Calculated properties

crystal, space group, system, method, result
Ba2MnAs2O8, P-1, "Sn substituting for As, 1 in 4", HSE06, calculated largest energy gap near the Fermi level 2.381 eV; calculated electronic gap between occupied and empty levels 2.381 eV; net spin magnetisation per cell 9 μB; highest spin moment of any atom 4.286 μB
orthorhombic Si4CGe3, Pmm2, "N substitutional on C, 1 out of 4", GFN1-xTB (tight binding), calculated largest energy gap near the Fermi level 0.293 eV; calculated electronic gap between occupied and empty levels 0.000 eV